First-principles data

r²SCAN predicts that Si substituting for Al in PdAl (P213) (1 in 16) has an electronic density of states near the Fermi level (within about 0.4 eV) of 0.205 states/eV per atom.